DFT results

| formula | symmetry | theory | elastic shear modulus [GPa] | elastic modulus (E) [GPa] |
|---|---|---|---|---|
| Sr₅Bi₂O₂ | P4/mmm | r2SCAN+rVV10 | 28 | 70 |
| KTlPb | Imma | DFT (r2SCAN) | 10 | 26 |
| Al₂TeS₂ | I4₁md | r2SCAN+rVV10 | 24 | 58 |
| Mg2MnF6 | P-31m | r2SCAN+U | 44 | 113 |